Y3Ir2Ga2Sb2 in C2/m, +1% uniaxial strain along [001]; GGA-PBEsol; near-Fermi-level density of states (DOS, window half-width ≈ 0.2 eV) 0.460 states/eV per atom; E(ε) − E(0) 0.717 meV atom⁻¹; uniaxial normal stress (compression negative) 1.224 GPa
SrCaTiMnO6 in Pmmm, -1.5% biaxial strain in the (001) plane; RPBE; maximum local spin moment 2.580 μB
CoPd in P-6m2; WC; magnetic moment 1.1 μ_B/atom; vs experimental value: CoPd (Fm-3m): saturation moment per atom = 1.16 μB (extrapolated to 0 K and infinite field, magnetic induction)
In3GaP4 in Cm; GGA-PBE; distance from phosphorus to the closest atom in its first coordination shell 2.418 Å; longest P–X distance (X = first-shell neighbor) 2.601 Å
Pb4Cd4S7Se in Cm, +2.4% uniaxial strain along [001], other dimensions held; GGA-PBEsol; theoretical energy band gap 1.3 eV
TiHfMoSi6 in P2; GGA-PBEsol; volume 14 Å3/atom
Hf3CN2 in C2/m, -3% biaxial strain in the (001) plane; WC; theoretical energy band gap 0.0 eV
Sr2VMnO6 in P4/mmm; CHGNet 0.3.0 (machine-learned potential) (remark: without LO-TO splitting); highest optical phonon frequency at Γ 568 1/cm
Bi2Se in P-3m1, +1% biaxial strain in the (0001) plane, other dimensions held; r2SCAN+D3(BJ) (remark: doubtful); E(ε) − E(0) 2.046 meV atom⁻¹
In2Al2SbAs3 in Pm; optB88-vdW; theoretical energy band gap 0.5 eV
kappa-Al2O3, -1.2% biaxial strain in the (010) plane; r2SCAN meta-GGA; longest Al–X distance (X = first-shell neighbor) 2.225 Å; lattice strain Δd/d0 of the (010) planes 0.986 %
HfVN2 in P-6m2; TPSS (remark: doubtful: it includes the strain energy of another functional's geometry); heat of formation -1.3 eV atom⁻¹